{"compound": "monoclinic HfO2", "space_group": "P21/c", "system": "F migration by the vacancy mechanism, path: the lowest for long-range travel within one plane, on O's site, paired with a vacancy of O, charge +3", "method": "HSE06", "remark": "the pair may not be bound; a rival form or path lies close; not checked against measurements", "migration volume ΔV_m = ∂E_m/∂P [Å³]": -2.2, "dE_m/dε for in-plane biaxial strain, (001) plane (ε > 0 in tension) [meV/%]": 7, "strain sensitivity of the diffusion (migration) barrier, ∂E_m/∂ε, uniaxial stress along [100], tension positive [meV/%]": 3}
{"compound": "InGaZnO4", "space_group": "#10", "system": "interstitial B (B_i) diffusion, with its cations ordered, path: the lowest for long-range travel along one line, charge +3", "method": "GGA-PBEsol", "remark": "a rival form or path lies close; not checked against measurements", "migration volume ΔV_m = ∂E_m/∂P [Å³]": 2.6, "dE_m/dε for in-plane biaxial strain, (001) plane (ε > 0 in tension) [meV/%]": -15, "strain sensitivity of the diffusion (migration) barrier, ∂E_m/∂ε, uniaxial stress along [100], tension positive [meV/%]": -27}
{"compound": "cubic diamond (C)", "system": "interstitial Mn (Mn_i) diffusion, path: the lowest for long-range travel, charge +1", "method": "GGA-PBEsol", "remark": "the same calculation in r2SCAN missed its lab check", "migration volume ΔV_m = ∂E_m/∂P [Å³]": 1.3, "lowest slope of migration energy vs. tensile biaxial strain in the (001) plane among hop orientations [meV/%]": -116, "rate of change of the diffusion barrier with equibiaxial tensile strain in the (001) plane, highest value over orientations [meV/%]": -34, "lowest (signed) strain coefficient of the migration energy among orientations, under uniaxial tension along [110] [meV/%]": -135, "max. dE_m/dε over orientations (uniaxial stress ∥ [110], tensile ε > 0) [meV/%]": 62}
{"compound": "face-centered cubic Ir", "system": "Ta–vacancy pair moving on the Ir sublattice, path: the lowest for long-range travel", "method": "RPBE", "remark": "a rival form or path lies close; the same calculation in PBEsol missed its lab check", "migration volume ΔV_m = ∂E_m/∂P [Å³]": 3.5, "lowest slope of migration energy vs. tensile biaxial strain in the (111) plane among hop orientations [meV/%]": -156, "rate of change of the diffusion barrier with equibiaxial tensile strain in the (111) plane, highest value over orientations [meV/%]": -61, "lowest (signed) strain coefficient of the migration energy among orientations, under uniaxial tension along [100] [meV/%]": -187, "max. dE_m/dε over orientations (uniaxial stress ∥ [100], tensile ε > 0) [meV/%]": 67}
{"compound": "wurtzite GaN", "system": "Zn–vacancy pair moving on the Ga sublattice, path: the lowest for long-range travel within one plane, charge -4", "method": "r²SCAN", "remark": "the pair may not be bound; a rival form or path lies close; not checked against measurements", "migration volume ΔV_m = ∂E_m/∂P [Å³]": -2.4, "dE_m/dε for in-plane biaxial strain, (001) plane (ε > 0 in tension) [meV/%]": 60, "lowest (signed) strain coefficient of the migration energy among orientations, under uniaxial tension along [100] [meV/%]": -46, "max. dE_m/dε over orientations (uniaxial stress ∥ [100], tensile ε > 0) [meV/%]": 123}
{"compound": "diamond-cubic Ge", "space_group": "Fd-3m", "system": "He migration by the interstitial mechanism, path: the lowest for long-range travel, charge 0", "method": "HSE06", "remark": "the same calculation in r2SCAN missed its lab check", "migration volume ΔV_m = ∂E_m/∂P [Å³]": 2.6, "dE_m/dε for in-plane biaxial strain, (001) plane (ε > 0 in tension) [meV/%]": -15, "lowest (signed) strain coefficient of the migration energy among orientations, under uniaxial tension along [110] [meV/%]": -24, "max. dE_m/dε over orientations (uniaxial stress ∥ [110], tensile ε > 0) [meV/%]": 9}
{"compound": "wurtzite AlN", "space_group": "P63mc", "system": "C migration by the vacancy mechanism, path: the lowest for long-range travel within one plane, on N's site, paired with a vacancy of N, charge +2", "method": "GGA-PBEsol", "remark": "a rival form or path lies close; not checked against measurements", "migration volume ΔV_m = ∂E_m/∂P [Å³]": 1.5, "dE_m/dε for in-plane biaxial strain, (001) plane (ε > 0 in tension) [meV/%]": -28, "lowest (signed) strain coefficient of the migration energy among orientations, under uniaxial tension along [100] [meV/%]": -28, "max. dE_m/dε over orientations (uniaxial stress ∥ [100], tensile ε > 0) [meV/%]": 16}
{"compound": "4H-SiC", "system": "Sb–vacancy pair moving on the Si sublattice, path: the lowest for long-range travel, charge -2", "method": "r²SCAN", "remark": "a rival form or path lies close; not checked against measurements", "migration volume ΔV_m = ∂E_m/∂P [Å³]": -2.1}
{"compound": "ordered Hf0.5Zr0.5O2", "space_group": "#7", "system": "interstitial K (K_i) diffusion, an ordered alloy, path: the lowest for long-range travel along one line, charge +1", "method": "r²SCAN", "remark": "a rival form or path lies close; not checked against measurements", "migration volume ΔV_m = ∂E_m/∂P [Å³]": 1.7, "dE_m/dε for in-plane biaxial strain, (001) plane (ε > 0 in tension) [meV/%]": 81, "strain sensitivity of the diffusion (migration) barrier, ∂E_m/∂ε, uniaxial stress along [100], tension positive [meV/%]": 53}
{"compound": "monoclinic ZrO2", "space_group": "#14", "system": "interstitial Ru (Ru_i) diffusion, path: the lowest for long-range travel within one plane, charge +1", "method": "HSE06", "remark": "a rival form or path lies close; not checked against measurements", "migration volume ΔV_m = ∂E_m/∂P [Å³]": 2.4}
{"compound": "anatase TiO2", "space_group": "I41/amd", "system": "Si migration by the vacancy mechanism, path: the lowest for long-range travel along one line, on Ti's site, paired with a vacancy of Ti, charge -4", "method": "r²SCAN", "remark": "a rival form or path lies close; not checked against measurements", "migration volume ΔV_m = ∂E_m/∂P [Å³]": 3.2, "dE_m/dε for in-plane biaxial strain, (001) plane (ε > 0 in tension) [meV/%]": 187, "lowest (signed) strain coefficient of the migration energy among orientations, under uniaxial tension along [100] [meV/%]": 62, "max. dE_m/dε over orientations (uniaxial stress ∥ [100], tensile ε > 0) [meV/%]": 90}
{"compound": "Mo", "space_group": "Im-3m", "system": "F migration by the interstitial mechanism, path: the lowest for long-range travel", "method": "RPBE", "remark": "the same calculation in PBEsol missed its lab check", "migration volume ΔV_m = ∂E_m/∂P [Å³]": 0.2, "lowest slope of migration energy vs. tensile biaxial strain in the (110) plane among hop orientations [meV/%]": -114, "rate of change of the diffusion barrier with equibiaxial tensile strain in the (110) plane, highest value over orientations [meV/%]": 21, "lowest (signed) strain coefficient of the migration energy among orientations, under uniaxial tension along [100] [meV/%]": -66, "max. dE_m/dε over orientations (uniaxial stress ∥ [100], tensile ε > 0) [meV/%]": 31}
{"compound": "bcc Nb", "system": "Cu–vacancy pair moving on the Nb sublattice, path: the lowest for long-range travel", "method": "RPBE", "remark": "an unconfirmed saddle; the same calculation in PBEsol missed its lab check", "migration volume ΔV_m = ∂E_m/∂P [Å³]": 2.3, "lowest slope of migration energy vs. tensile biaxial strain in the (110) plane among hop orientations [meV/%]": -54, "rate of change of the diffusion barrier with equibiaxial tensile strain in the (110) plane, highest value over orientations [meV/%]": 30, "strain sensitivity of the diffusion (migration) barrier, ∂E_m/∂ε, uniaxial stress along [100], tension positive [meV/%]": -7}
{"compound": "zinc blende GaAs", "system": "interstitial Zn (Zn_i) diffusion, path: the lowest for long-range travel, charge +2", "method": "GGA-PBEsol", "remark": "the same calculation in r2SCAN missed its lab check", "migration volume ΔV_m = ∂E_m/∂P [Å³]": 0.5, "dE_m/dε for in-plane biaxial strain, (001) plane (ε > 0 in tension) [meV/%]": -3, "lowest (signed) strain coefficient of the migration energy among orientations, under uniaxial tension along [110] [meV/%]": -6, "max. dE_m/dε over orientations (uniaxial stress ∥ [110], tensile ε > 0) [meV/%]": 3}
{"compound": "hcp Ru", "space_group": "P63/mmc", "system": "Al migration by the vacancy mechanism, path: the lowest for long-range travel, on Ru's site, paired with a vacancy of Ru", "method": "r²SCAN", "remark": "a rival form or path lies close; the same calculation in PBEsol missed its lab check", "migration volume ΔV_m = ∂E_m/∂P [Å³]": 1.7, "dE_m/dε for in-plane biaxial strain, (001) plane (ε > 0 in tension) [meV/%]": -86, "lowest (signed) strain coefficient of the migration energy among orientations, under uniaxial tension along [100] [meV/%]": -66, "max. dE_m/dε over orientations (uniaxial stress ∥ [100], tensile ε > 0) [meV/%]": 26}
{"compound": "zinc-blende InP", "space_group": "F-43m", "system": "Sn migration by the interstitial mechanism, path: the lowest for long-range travel, charge +2", "method": "r²SCAN", "remark": "a rival form or path lies close; this method missed its lab check", "migration volume ΔV_m = ∂E_m/∂P [Å³]": -0.8, "lowest slope of migration energy vs. tensile biaxial strain in the (001) plane among hop orientations [meV/%]": -48, "rate of change of the diffusion barrier with equibiaxial tensile strain in the (001) plane, highest value over orientations [meV/%]": 49, "lowest (signed) strain coefficient of the migration energy among orientations, under uniaxial tension along [110] [meV/%]": -82, "max. dE_m/dε over orientations (uniaxial stress ∥ [110], tensile ε > 0) [meV/%]": 72}
{"compound": "wurtzite ZnO", "system": "interstitial Mn (Mn_i) diffusion, path: the lowest for long-range travel, charge +2", "method": "r²SCAN", "remark": "a rival form or path lies close; not checked against measurements", "migration volume ΔV_m = ∂E_m/∂P [Å³]": 1.5}
{"compound": "Pt", "space_group": "Fm-3m", "system": "N migration by the interstitial mechanism, path: the lowest for long-range travel", "method": "GGA-PBEsol", "remark": "this method missed its lab check", "migration volume ΔV_m = ∂E_m/∂P [Å³]": 1.5, "lowest slope of migration energy vs. tensile biaxial strain in the (111) plane among hop orientations [meV/%]": -129, "rate of change of the diffusion barrier with equibiaxial tensile strain in the (111) plane, highest value over orientations [meV/%]": 18, "lowest (signed) strain coefficient of the migration energy among orientations, under uniaxial tension along [100] [meV/%]": -48, "max. dE_m/dε over orientations (uniaxial stress ∥ [100], tensile ε > 0) [meV/%]": 81}
{"compound": "CuAu-type In0.5Ga0.5As", "system": "Sb–vacancy pair moving on the As sublattice, an ordered alloy, path: the lowest for long-range travel, charge +1", "method": "HSE06", "remark": "a rival form or path lies close; not checked against measurements", "migration volume ΔV_m = ∂E_m/∂P [Å³]": 2.1, "dE_m/dε for in-plane biaxial strain, (001) plane (ε > 0 in tension) [meV/%]": 60, "smallest (signed) strain coefficient of the migration barrier over all orientations, uniaxial tension along tetragonal [100] [meV/%]": -10, "maximum strain derivative of the migration barrier over orientations, for tensile strain under uniaxial stress along [100] of the tetragonal cell [meV/%]": 69}
{"compound": "3C-GaP", "system": "interstitial Al (Al_i) diffusion, path: the lowest for long-range travel, charge +1", "method": "HSE06", "remark": "a rival form or path lies close; not checked against measurements", "migration volume ΔV_m = ∂E_m/∂P [Å³]": 2.1, "dE_m/dε for in-plane biaxial strain, (001) plane (ε > 0 in tension) [meV/%]": -13, "lowest (signed) strain coefficient of the migration energy among orientations, under uniaxial tension along [110] [meV/%]": -44, "max. dE_m/dε over orientations (uniaxial stress ∥ [110], tensile ε > 0) [meV/%]": 31}